| Compound | Case | Functional | Remark | Thermochemical reaction threshold ΔE(0 K) [eV] |
|---|---|---|---|---|
| electron-induced cleavage of a free Mo(C₆H₆)(CO) molecule into neutral Mo(CO), the C₆H₆⁺ fragment ion and 2 outgoing electrons | - | B2GP-PLYP-D3(BJ)//ωB97X-D3(BJ) | not checked against measurements; the double hybrid and the other functionals disagree | 12.40 |
| ion-pair channel e⁻ + Si(CF₃)₄(g) → Si(CF₃)₃⁺(g, rearranged) + CF₃⁻(g) + e⁻ | - | r²SCAN-D4//ωB97X-D3(BJ) | not checked against measurements | 8.28 |
| gas-phase dissociative electron attachment e⁻ + TiCp(NMe2)3 → Ti(NMe2)3 + Cp⁻ | - | ωB97M-V//ωB97X-D3(BJ) | not checked against measurements | 1.49 |
| gas-phase electron-impact dissociative ionization CHI₃ + e⁻ → H⁺ + CI₃ + 2e⁻ | - | CCSD(T)//ωB97X-D3(BJ) | - | 17.45 |
| the gas-phase dissociative electron attachment e⁻ + SiH3I → SiH2I⁻ + H | - | PBE0-D3(BJ)//ωB97X-D3(BJ) | not checked against measurements | 1.53 |
| gas-phase ion-pair formation e⁻ + B(iPr)Cl2 → BCl2⁻ + iPr⁺ + e⁻ | - | CCSD(T)//ωB97X-D3(BJ) | not checked against measurements | 10.23 |
| gas-phase dissociative ionization e⁻ + Fe(CO)3(NMe3) → Fe(CO)2(NMe3) + CO⁺ + 2 e⁻ | - | r²SCAN-D4//ωB97X-D3(BJ) | not checked against measurements | 15.69 |
| gas-phase dissociative ionization e⁻ + SbCl2(SMe) → SbCl2⁺ + SMe + 2 e⁻ | - | ωB97M-V//ωB97X-D3(BJ) | not checked against measurements | 10.82 |
| fragmentation of an isolated PtBr(CO)₂ molecule into PtBr(CO)⁻ and CO upon electron attachment | - | CCSD(T)//ωB97X-D3(BJ) | not checked against measurements | -2.75 |
| the gas-phase dissociative electron attachment e⁻ + Cr(OH)2 → Cr(OH) + OH⁻ | - | ωB97M-V//ωB97X-D3(BJ) | not checked against measurements | 2.39 |
| gas-phase dissociative ionization e⁻ + LaMe2(OH) → LaMe(OH)⁺ + CH3 + 2 e⁻ | - | B2GP-PLYP-D3(BJ)//ωB97X-D3(BJ) | not checked against measurements | 7.68 |
| gas-phase ion-pair formation e⁻ + EtOH → CH2OH⁺ + CH3⁻ + e⁻ | parent molecule: ethanol | ωB97M-V//ωB97X-D3(BJ) | not checked against measurements | 11.10 |
| the gas-phase dissociative ionization e⁻ + RuH(PF3)3 → RuH(PF3)2 + PF3⁺ + 2 e⁻ | - | PBE0-D3(BJ)//ωB97X-D3(BJ) | not checked against measurements | 12.93 |
| dissociative electron attachment to gas-phase GeF producing Ge⁻ and F | - | CCSD(T)//ωB97X-D3(BJ) | not checked against measurements | 3.96 |
| gas-phase dissociative electron attachment e⁻ + Sn(SMe)4 → Sn(SMe)3 + SMe⁻ | - | PBE0-D3(BJ)//ωB97X-D3(BJ) | not checked against measurements | 1.03 |
| the gas-phase ion-pair formation e⁻ + AlFCl2 → AlFCl⁺ + Cl⁻ + e⁻ | - | B2GP-PLYP-D3(BJ)//ωB97X-D3(BJ) | not checked against measurements | 9.59 |